r2SCAN+rVV10 shifted to the HSE06 gap gives Bi6MnTe10 (R-3m) a calculated offset of the absorption onset above the band gap of 0.25 eV, an E_onset (direct absorption, α = 10/μm) of 1.41 eV, an α_direct at λ = 589 nm of 76 per μm and a photovoltaic efficiency limit of a 0.5 μm film from direct optical transitions of 24.9 %.

r2SCAN+rVV10 shifted to the HSE06 gap predicts that CaSnSe2 (P4/nmm, #129) has a calculated offset of the absorption onset above the band gap of 0.01 eV and an E_onset (direct absorption, α = 10/μm) of 1.41 eV.

r2SCAN shifted to the HSE06 gap predicts that Co2Sn3Te3 (R-3, #148) has a calculated offset of the absorption onset above the band gap of 0.12 eV, an E_onset (direct absorption, α = 10/μm) of 1.62 eV, an α_direct at λ = 589 nm of 46 per μm and a photovoltaic efficiency limit of a 0.5 μm film from direct optical transitions of 28.6 %.

r2SCAN shifted to the HSE06 gap predicts that Ge3Si13 (P1) has a calculated offset of the absorption onset above the band gap of 1.51 eV, an E_onset (direct absorption, α = 10/μm) of 3.09 eV, an α_direct at λ = 589 nm of 0.27 per μm and a photovoltaic efficiency limit of a 0.5 μm film from direct optical transitions of 6.0 %.

r2SCAN+U+rVV10 shifted to the HSE06 gap predicts that Ge2VF8 (P-1) has a calculated offset of the absorption onset above the band gap of 0.06 eV, an E_onset (direct absorption, α = 10/μm) of 3.23 eV, an α_direct at λ = 589 nm of 0.00 per μm and a photovoltaic efficiency limit of a 0.5 μm film from direct optical transitions of 9.7 %.

r2SCAN+rVV10 shifted to the HSE06 gap gives PoS2 (C2/m) a calculated offset of the absorption onset above the band gap of 0.58 eV, an E_onset (direct absorption, α = 10/μm) of 2.30 eV, an α_direct at λ = 589 nm of 0.00 per μm and a photovoltaic efficiency limit of a 0.5 μm film from direct optical transitions of 13.0 %.

r2SCAN shifted to the HSE06 gap predicts that AgScS2 (C2/m, #12) has a calculated offset of the absorption onset above the band gap of 0.85 eV, an E_onset (direct absorption, α = 10/μm) of 3.05 eV, an α_direct at λ = 589 nm of 0.00 per μm and a photovoltaic efficiency limit of a 0.5 μm film from direct optical transitions of 5.0 %.

r2SCAN shifted to the HSE06 gap predicts that NaAcCd2O4 (I4/mmm) has a calculated offset of the absorption onset above the band gap of 1.03 eV, an E_onset (direct absorption, α = 10/μm) of 3.44 eV, an α_direct at λ = 589 nm of 0.35 per μm and a photovoltaic efficiency limit of a 0.5 μm film from direct optical transitions of 13.6 %.